DFT results

We ran DFT-r2SCAN on HfWN (P31m) and found that its electronic DOS in a window of about ±0.2 eV centered on the Fermi energy is 0.279 states/eV per atom.

When Hf₃S₃Se₂Te (P3m1) (+0.75% biaxial strain in the (0001) plane) is calculated with rev-vdW-DF2, the electronic DOS in a window of about ±0.2 eV centered on the Fermi energy is 0.193 states/eV per atom, the energy relative to the unstrained structure is 1.025 meV/atom and the mean in-plane normal stress in the tension-positive convention is 0.994 GPa.

When cobalt disilicide (CoSi₂) (I4/mcm) (at 6 GPa) is calculated with DFT (LDA), the electronic DOS in a window of about ±0.2 eV centered on the Fermi energy is 0.327 states/eV per atom.

We ran WC on Nb₃CrRu₄ (Im3̄m) and found that its electronic DOS in a window of about ±0.2 eV centered on the Fermi energy is 0.874 states/eV per atom, its electron spin polarization in an energy window around E_F is 32.80 % and its largest single-site spin moment (m_max) is 2.822 μB.

When TiNi₄Ga (F4̄3m) (on the lattice of ZrNi4Ga) is calculated with DFT-HSE06, the electronic DOS in a window of about ±0.2 eV centered on the Fermi energy is 0.509 states/eV per atom.

We ran DFT-PBEsol on VFeSb (P6₃/mmc) (+1.5% uniaxial strain along [1-100]) and found that its electronic DOS in a window of about ±0.2 eV centered on the Fermi energy is 1.388 states/eV per atom, its energy relative to the unstrained structure is 1.667 meV/atom and its applied uniaxial stress (σ > 0 for tension) is 2.369 GPa.

When NbRu₃ (P6₃/mmc) (on the lattice of WRu3) is calculated with HISS, the electronic DOS in a window of about ±0.2 eV centered on the Fermi energy is 0.794 states/eV per atom.

When Ag₂In₂Se₃S (Pm) (+2% uniaxial strain along [010], other dimensions held) is calculated with DFT-r2SCAN, the electronic DOS in a window of about ±0.2 eV centered on the Fermi energy is 0.040 states/eV per atom, the energy relative to the unstrained structure is 2.417 meV/atom and the applied uniaxial stress (σ > 0 for tension) is 1.405 GPa.

When Lu2SiS (R-3m) (on the lattice of Sc2SiS) is calculated with DFT (LDA), the electronic DOS in a window of about ±0.2 eV centered on the Fermi energy is 0.318 states/eV per atom and the average Fermi velocity is 4.411 10⁵ m/s.

We ran DFT-r2SCAN on MoRuIrO₆ (P3m1) (-0.5% biaxial strain in the (0001) plane) and found that its electronic DOS in a window of about ±0.2 eV centered on the Fermi energy is 0.261 states/eV per atom, its electron spin polarization in an energy window around E_F is 8.30 %, its largest single-site spin moment (m_max) is 1.373 μB, its energy relative to the unstrained structure is 0.872 meV/atom and its mean in-plane normal stress in the tension-positive convention is -2.829 GPa.

We ran DFT-HSE06 on MoCu₄ (I4/m) (on the lattice of MoNi4) and found that its electronic DOS in a window of about ±0.2 eV centered on the Fermi energy is 0.454 states/eV per atom.

We ran r²SCAN+SOC on HfZrSn (I4mm) (on the lattice of HfNbSn) and found that its electronic DOS in a window of about ±0.2 eV centered on the Fermi energy is 0.492 states/eV per atom and its average Fermi velocity is 3.149 10⁵ m/s.

When Hf₆NiGe₂ (P6̄2m) (-0.5% uniaxial strain along [0001]) is calculated with r²SCAN+SOC, the electronic DOS in a window of about ±0.2 eV centered on the Fermi energy is 0.781 states/eV per atom, the energy relative to the unstrained structure is 0.155 meV/atom and the applied uniaxial stress (σ > 0 for tension) is -0.469 GPa.

When Ti₂CuAl₃ (Pm) is calculated with DFT-HSE06, the electronic DOS in a window of about ±0.2 eV centered on the Fermi energy is 0.331 states/eV per atom.

We ran DFT-HSE06 on Al₃Ni₂ (Immm) (+2% biaxial strain in the (100) plane) (remark: doubtful: it relaxed to a cell whose proportions differ from the given one's by over 8%) and found that its electronic DOS in a window of about ±0.2 eV centered on the Fermi energy is 0.306 states/eV per atom, its energy relative to the unstrained structure is 3.935 meV/atom and its mean in-plane normal stress in the tension-positive convention is 2.512 GPa.

We ran r²SCAN+SOC on LaCd₂HgSi (I4mm) and found that its electronic DOS in a window of about ±0.2 eV centered on the Fermi energy is 0.264 states/eV per atom.

We ran optB86b-vdW on TiPtAl₅ (P4/mmm) and found that its electronic DOS in a window of about ±0.2 eV centered on the Fermi energy is 0.494 states/eV per atom.

When Pt₃SSe₂Te₃ (P3m1) (+2% uniaxial strain along [1-100]) is calculated with DFT (LDA) (remark: doubtful), the electronic DOS in a window of about ±0.2 eV centered on the Fermi energy is 0.350 states/eV per atom.

We ran DFT-HSE06 on Na₂Rh (Fm3̄m) and found that its electronic DOS in a window of about ±0.2 eV centered on the Fermi energy is 1.001 states/eV per atom, its electron spin polarization in an energy window around E_F is -84.91 % and its largest single-site spin moment (m_max) is 1.327 μB.

We ran TASK on niobium disulfide (NbS₂) (R3̄m) (-1% biaxial strain in the (0001) plane) and found that its electronic DOS in a window of about ±0.2 eV centered on the Fermi energy is 0.552 states/eV per atom and its average Fermi velocity is 4.781 10⁵ m/s.

When SrLaAg₂Si₂ (P3̄m1) (on the lattice of SrLaAg2Ge2) is calculated with r²SCAN+SOC, the electronic DOS in a window of about ±0.2 eV centered on the Fermi energy is 0.587 states/eV per atom.

We ran vdW-DF3-opt2 on Sc₄Au₃In (R3̄m) (at 3 GPa) and found that its electronic DOS in a window of about ±0.2 eV centered on the Fermi energy is 0.833 states/eV per atom.

We ran DFT-r2SCAN on L12 TaRh3 (Pm-3m) (+6.75% shear strain between [110] and [001]) and found that its electronic DOS in a window of about ±0.2 eV centered on the Fermi energy is 0.506 states/eV per atom, its average Fermi velocity is 5.474 10⁵ m/s, its energy relative to the unstrained structure is 42.24 meV/atom and its shearing stress is 13.80 GPa.

We ran DFT-HSE06 on InZr₆Al (P4/mmm) and found that its electronic DOS in a window of about ±0.2 eV centered on the Fermi energy is 0.570 states/eV per atom, its Hill shear modulus is 60.04 GPa, its Young's modulus E in the Hill approximation is 150.5 GPa, its elastic stiffness constant C11 is 156.0 GPa, its elastic stiffness constant C12 is 73.91 GPa and its elastic stiffness constant C13 is 74.93 GPa.

When TiPdAl (P-62m) is calculated with MS-PBEl, the electronic DOS in a window of about ±0.2 eV centered on the Fermi energy is 0.648 states/eV per atom.

We ran r²SCAN-L on Ti₄InC₂As (P6̄m2) and found that its electronic DOS in a window of about ±0.2 eV centered on the Fermi energy is 0.530 states/eV per atom.

When IrNiCu2 (Pmm2) is calculated with optPBE-vdW, the electronic DOS in a window of about ±0.2 eV centered on the Fermi energy is 1.260 states/eV per atom and the average Fermi velocity is 2.302 10⁵ m/s.

When IrNi (P4/mmm) (on the lattice of IrRh) is calculated with N12, the electronic DOS in a window of about ±0.2 eV centered on the Fermi energy is 1.575 states/eV per atom, the average Fermi velocity is 3.038 10⁵ m/s, the largest single-site spin moment (m_max) is 0.000 μB, the direction-averaged Drude plasma frequency is 6.398 eV, the basal-plane Drude plasma energy ħω_p is 6.778 eV and the free-carrier plasma energy in the c direction is 5.560 eV.

We ran BLYP on Ru₇Al (Fmm2) and found that its electronic DOS in a window of about ±0.2 eV centered on the Fermi energy is 0.967 states/eV per atom.

We ran HSE03 on YPd₂Al (P6₃/mmc) (+1.12% shear strain between [11-20] and [1-100]) and found that its electronic DOS in a window of about ±0.2 eV centered on the Fermi energy is 0.484 states/eV per atom, its energy relative to the unstrained structure is 0.123 meV/atom and its shearing stress is 0.261 GPa.

We ran DFT-PBEsol on Be2Si (Fm-3m) and found that its electronic DOS in a window of about ±0.2 eV centered on the Fermi energy is 0.148 states/eV per atom.

We ran r²SCAN+SOC on YPdZnGe₂ (I4̄m2) (on the lattice of YPdZnSi2) and found that its electronic DOS in a window of about ±0.2 eV centered on the Fermi energy is 0.188 states/eV per atom.